First-principles data

## orthorhombic ScAuBaTe$_3$ (space group Pnma, orthorhombic)
r2SCAN+rVV10 results
nearest-neighbour Au–Te distance: 2.80 angstrom
nearest-neighbour Sc–Te distance: 2.88 angstrom
nearest-neighbour Ba–Te distance: 3.44 angstrom